crystal	space group	system	theory	remark	result
PtCo2PdNi4	Pmmm	-	PBEsol+DMFT	-	largest long-lived d-shell local moment in the paramagnetic state 1.502 μB; largest unscreened (instantaneous) d-shell local moment 1.847 μB; mass enhancement m*/m 3.163
AlNaSe4Si	I-4, tetragonal	on the lattice of NaAlSiS4	HSE06	doubtful	hole eff. mass (directional harmonic avg.) 1.088 m_e
LaO8RuSr3Zn	Amm2, orthorhombic	-0.8% biaxial strain in the (100) plane	PBEsol	-	largest atomic spin magnetic moment 1.400 μB; strain energy 1.332 meV atom⁻¹; mean biaxial stress (tension positive) -1.786 GPa
Ga2InSe2Te	P3m1, trigonal	+1% biaxial strain in the (0001) plane	r²SCAN+D3(BJ)	-	V/N 28.4 A^3/atom